[PBEsol] coincidence interface of Mo(110) with Si-terminated 3C-SiC(111), domain-matched at 6:5 surface unit cells, 19.5° twist, SiC carrying strains of 2.3% and 0.2% (remark: not checked against measurements; an idealized interface; its electronic or magnetic state is unsure): work of cleaving inside the Mo, leaving its interfacial layer attached = 6.18 J m-2
[r2SCAN+rVV10] coincidence interface of Mo(110) with Ti-terminated TiN(111), domain-matched at 14:13 surface unit cells, 0.8° twist, TiN carrying strains of 0.2% and -2.7% (remark: not checked against measurements; an idealized interface): work of cleaving inside the Mo, leaving its interfacial layer attached = 6.72 J m-2